{"formula": "antifluorite Be2B", "sg": "No. 225", "case": "(111) surface plane, film 15.8 angstroms in thickness", "xc": "PBEsol", "workfunction [eV]": 4.19}
{"formula": "Rh2CdSn", "sg": "No. 225", "case": "(110) surface plane, film 6.8 angstroms in thickness", "xc": "PBEsol", "workfunction [eV]": 4.68}
{"formula": "CdI2-type FeI2", "case": "ultrathin sheet, 2L", "xc": "r2SCAN", "workfunction [eV]": 5.07}
{"formula": "HfMoP2", "sg": "No. 44", "case": "(010) surface plane, film 6.8 angstroms in thickness", "xc": "PBEsol", "workfunction [eV]": 4.74}